[r2SCAN] gallium zinc oxide (amorphous, 5 Ga per 1 Zn), Ga atom (with a share of the trapped electrons; neighbours O at 1.84, 1.89 and 2.04 Å; H at 2.20 Å; nearest metal Ga at 2.39 Å; 1.92 Å from the defect) at an O vacancy holding one H (charge -1; as H on metal; the missing O was bonded to 3 Ga; nearest metals Ga at 1.9 Å, Ga at 2.0 Å, Ga at 2.5 Å, Ga at 2.9 Å and Zn at 3.0 Å) (remark: a learned potential made the glass; metals trap two of the electrons; includes a lasting rearrangement of the glass): s-electron gain inside the atomic sphere vs. the same atom with no defect = 0.16
[r²SCAN+rVV10 with HSE06 band edges] zinc-blende cadmium telluride, molybdenum interstitial (Mo(i)) (remark: a lower state may be missing; a further charge may be stable): lowest stable charge state = 0.00 e
[r2SCAN] MgZnO2 [Pmc2_1], substitutional iridium impurity at the zinc site (Ir(Zn)), an ordered alloy: nearest-neighbour Ir–O distance, charge state +3 = 1.86 angstrom, off-centre displacement of the Ir atom at charge +3 = 0.32 angstrom, nearest-neighbour Ir–O distance, charge state +2 = 1.96 angstrom, off-centre displacement of the Ir atom at charge +2 = 0.34 angstrom, nearest-neighbour Ir–O distance, charge state +1 = 2.06 angstrom, off-centre displacement of the Ir atom at charge +1 = 0.28 angstrom
[DD-PBE0 on HSE06 geometries] zinc-blende SiGe, substitutional silver impurity at the silicon site (Ag(Si)), an ordered alloy, charge -2, spin 1/2, about C1 symmetry, nucleus: Si with 4 Ge at 2.40 Å, 6.04 Å from the atom with the most spin: spin-up minus spin-down electron count in the atom's Voronoi cell = 0.018 electrons
[LDA] polar orthorhombic (Pca21) ZrO2 with Zn on 3.12% of the cation sites and Mo on 3.12% of the cation sites, stress-free, one quasi-random Zr30ZnMoO64 cell (remark: not checked against measurements): theoretical VBM–CBM gap (counting any defect levels) = 1.81 eV
[DD-r²SCAN] alpha-alumina [R-3c], substitutional lanthanum impurity at the aluminum site paired with an oxygen vacancy (La(Al)–V(O)), net spin 0 μB at charge +2 and 1 μB at charge +1, in a metastable form at charge +1 (remark: such values missed their lab check): FWHM at 0 K of the luminescence from electron capture by a centre of charge +2 = 0.73 eV, FWHM at 0 K of the luminescence from hole capture by a centre of charge +1 = 0.75 eV
[r2SCAN] 4H-silicon carbide, substitutional nitrogen impurity at the carbon site paired with the nitrogen interstitial (N(C)–N(i)), 4H polytype, charge +1, Cs symmetry, local vibrational mode: the 4th highest of 5, in a phonon gap (remark: its lab check passed, but had no case like this): ν_harm = 668 cm^-1, vibrational frequency in the harmonic approximation with both defect N atoms labeled as ¹⁵N rather than ¹⁴N = 664 cm^-1
[optB88-vdW//rev-vdW-DF2] the reaction SiH4* → SiH3* + H* on Mo(110) precovered with 2.3 (Cp) per nm², 1.75 nm² cell (remark: the same calculation in rev-vdW-DF2 missed its lab check on clean surfaces' barriers): ETS − E(separately adsorbed products) = 0.46 eV, energy of the activated complex relative to the reactant in the gas phase = -2.31 eV
[LDA on PBEsol geometries] CuAl2 [I4/mcm], randomly placed Ge atoms on Al sites, 6.2 per 100 lattice sites, or 9% of the Al sites: DOS at EF = 0.31 states/(eV atom)
[r2SCAN] In2O3 in the amorphous phase, O atom (bonded to 4 In; 3.40 Å from the defect) at an O vacancy with one H 2.8 Å away (charge -1; as H on metal; the missing O was bonded to 4 In; the metals nearest to the vacant site are In at 1.8 Å, In at 2.1 Å, In at 2.1 Å, In at 2.6 Å and In at 3.7 Å) (remark: not checked against measurements; a learned potential made the glass; it may ionize in a larger cell; metals trap two of the electrons, and in HSE06 such forms are almost never as stable as charge +1; without the cell's charged background, about 0.2 eV higher per unit of positive charge; with the core hole its sign may differ): O 1s binding energy shift in the initial-state approximation, relative to the O mean in the pristine film = 0.10 eV, initial-state O 1s core-level shift (CLS) from the same atom's binding energy in the pristine structure = 0.06 eV
[HSE06 on r²SCAN geometries] melt-quenched amorphous InGaZnO4 (quench rate 3 K/ps), In atom (bonded to 5 O; 3.59 Å from the defect) at an O vacancy holding one H (charge -1; as H on metal; the missing O was bonded to 2 In and 1 Zn; nearest metals In at 1.8 Å, In at 1.9 Å, Zn at 2.2 Å, Ga at 3.3 Å and Zn at 3.5 Å) (remark: such values missed their lab check, which had only other elements; a learned potential made the glass; it may ionize in a larger cell; metals trap two of the electrons, and in HSE06 such forms are almost never as stable as charge +1): ¹¹⁵In quadrupolar coupling constant C_Q = -104 MHz
[r2SCAN] HZO [Pc], substitutional nitrogen impurity at the oxygen site (N(O)), on the O site with 2 Hf + 2 Zr neighbours at a mean 2.19 Å, net spin 0 μB at charge +7 and 1 μB at charge +6, in a metastable form at charge +6 (remark: it has rearranged away from the named sites; one charge is never the lowest (negative U); an unsure charge correction; a lower structure may be missing; the host also self-traps holes; such energies were too low in their lab check): vertical emission energy for recombination of a valence band hole with the defect in charge state +6 = 1.86 eV